First-principles data

Task: estimate the r2SCAN with spin–orbit coupling result for conduction-band electrons in struvite-type KMgAsO<sub>4</sub>·6H<sub>2</sub>O.
Answer: Seebeck coefficient at 600 K (doping 1e+18 per cm³) -500 μV/K, Seebeck coefficient at 600 K (doping 1e+19 per cm³) -304 μV/K and Seebeck coefficient at 600 K (doping 1e+20 per cm³) -129 μV/K

Task: estimate the HSE06 with spin–orbit coupling result for conduction-band electrons in O<sub>8</sub>PdS<sub>2</sub> (C2/m).
Answer: Seebeck coefficient at 600 K (doping 1e+18 per cm³) -738 μV/K, Seebeck coefficient at 600 K (doping 1e+19 per cm³) -539 μV/K, Seebeck coefficient at 600 K (doping 1e+20 per cm³) -343 μV/K and Seebeck coefficient at 600 K (doping 1e+21 per cm³) -158 μV/K

Q: What does r2SCAN with spin–orbit coupling give for holes in Ba<sub>3</sub>GeO<sub>5</sub> (I4/mcm)?
A: The Seebeck coefficient at 600 K (doping 1e+18 per cm³) is 801 μV/K, the Seebeck coefficient at 600 K (doping 1e+19 per cm³) is 603 μV/K, the Seebeck coefficient at 600 K (doping 1e+20 per cm³) is 404 μV/K and the Seebeck coefficient at 600 K (doping 1e+21 per cm³) is 206 μV/K.

Q: What does r2SCAN with spin–orbit coupling give for holes in Bi(SeO3)Cl (P212121) (remark: The holes are so heavy that they may hop rather than move in bands, which the calculation assumes)?
A: The Seebeck coefficient at 600 K (doping 1e+18 per cm³) is 806 μV/K, the Seebeck coefficient at 600 K (doping 1e+19 per cm³) is 608 μV/K, the Seebeck coefficient at 600 K (doping 1e+20 per cm³) is 409 μV/K and the Seebeck coefficient at 600 K (doping 1e+21 per cm³) is 210 μV/K.

Task: estimate the r2SCAN with spin–orbit coupling result for holes in AgPS<sub>3</sub> (C2/m).
Answer: Seebeck coefficient at 600 K (doping 1e+18 per cm³) 758 μV/K, Seebeck coefficient at 600 K (doping 1e+19 per cm³) 560 μV/K, Seebeck coefficient at 600 K (doping 1e+20 per cm³) 362 μV/K and Seebeck coefficient at 600 K (doping 1e+21 per cm³) 166 μV/K

Q: What does r2SCAN with spin–orbit coupling give for holes in CaGa<sub>2</sub> (P6<sub>3</sub>/mmc) (remark: The undoped crystal's own electrons and holes change the coefficient by 10 μV/K or more up to 10²⁰ per cm³ at 300 K, up to 10²⁰ at 600 K and up to 10²¹ at 900 K, and the second set's often at heavier doping and lower temperature too. Those values, of which some even have their sign reversed, hang on the overlap, and on giving electrons and holes the same relaxation time. r2SCAN can close a real gap. HSE06 gives these bands no gap)?
A: The Seebeck coefficient at 600 K (doping 1e+18 per cm³) is -26 μV/K, the Seebeck coefficient at 600 K (doping 1e+19 per cm³) is -26 μV/K, the Seebeck coefficient at 600 K (doping 1e+20 per cm³) is -22 μV/K and the Seebeck coefficient at 600 K (doping 1e+21 per cm³) is 23 μV/K.

Q: What does r2SCAN with spin–orbit coupling give for holes in wakefieldite (yttrium vanadate)?
A: The Seebeck coefficient at 600 K (doping 1e+18 per cm³) is 818 μV/K, the Seebeck coefficient at 600 K (doping 1e+19 per cm³) is 620 μV/K, the Seebeck coefficient at 600 K (doping 1e+20 per cm³) is 423 μV/K and the Seebeck coefficient at 600 K (doping 1e+21 per cm³) is 234 μV/K.

Q: What does r2SCAN with spin–orbit coupling give for holes in Ag<sub>3</sub>O<sub>8</sub>P<sub>2</sub>Rh (C2/m)?
A: The Seebeck coefficient at 600 K (doping 1e+18 per cm³) is 755 μV/K, the Seebeck coefficient at 600 K (doping 1e+19 per cm³) is 557 μV/K, the Seebeck coefficient at 600 K (doping 1e+20 per cm³) is 360 μV/K and the Seebeck coefficient at 600 K (doping 1e+21 per cm³) is 173 μV/K.

Q: What does HSE06 with spin–orbit coupling give for holes in Sr3WO6 (C2/m)?
A: The Seebeck coefficient at 600 K (doping 1e+18 per cm³) is 802 μV/K, the Seebeck coefficient at 600 K (doping 1e+19 per cm³) is 604 μV/K, the Seebeck coefficient at 600 K (doping 1e+20 per cm³) is 408 μV/K and the Seebeck coefficient at 600 K (doping 1e+21 per cm³) is 226 μV/K.

Task: estimate the r2SCAN with spin–orbit coupling result for holes in AgScTe<sub>2</sub> (P-3m1) (remark: The undoped crystal's own electrons and holes change the coefficient by 10 μV/K or more up to 10¹⁸ per cm³ at 300 K, up to 10¹⁹ at 600 K and up to 10²⁰ at 900 K, and the second set's often at heavier doping and lower temperature too. Those values hang on the gap, and on giving electrons and holes the same relaxation time. r2SCAN usually makes a gap too narrow. HSE06 gives these bands a gap of 0.52 eV).
Answer: Seebeck coefficient at 600 K (doping 1e+18 per cm³) 59 μV/K, Seebeck coefficient at 600 K (doping 1e+19 per cm³) 130 μV/K and Seebeck coefficient at 600 K (doping 1e+20 per cm³) 87 μV/K

Q: What does HSE06 with spin–orbit coupling give for holes in K3VO(CO3)(O2)2 (Cm) (remark: The holes are so heavy that they may hop rather than move in bands, which the calculation assumes)?
A: The Seebeck coefficient at 600 K (doping 1e+18 per cm³) is 801 μV/K, the Seebeck coefficient at 600 K (doping 1e+19 per cm³) is 602 μV/K, the Seebeck coefficient at 600 K (doping 1e+20 per cm³) is 403 μV/K and the Seebeck coefficient at 600 K (doping 1e+21 per cm³) is 199 μV/K.

Q: What does HSE06 with spin–orbit coupling give for electrons in InAl2N3 (Cmc21)?
A: The Seebeck coefficient at 600 K (doping 1e+18 per cm³) is -421 μV/K, the Seebeck coefficient at 600 K (doping 1e+19 per cm³) is -229 μV/K and the Seebeck coefficient at 600 K (doping 1e+20 per cm³) is -80 μV/K.